With DFT (r2SCAN), we obtain for interstitial Cu (Cu<sub>i</sub>) in GaP (at the global minimum of its migration energy profile) (remark: not checked against measurements) an Ω<sub>rel</sub> for q = +1 with E<sub>F</sub> at the valence-band maximum of 8.9 Å^3 and a relaxation volume of the defect with charge +1, electron chemical potential at the CBM of 5.9 Å^3.
With DFT (r2SCAN), we obtain for interstitial H (H<sub>i</sub>) diffusion in hexagonal Hf in P6<sub>3</sub>/mmc (at the highest-energy saddle point for 3D diffusion, H coordinated by 3 Hf) (remark: rough, from a coarse k-mesh) a relaxation volume of 4.2 Å^3.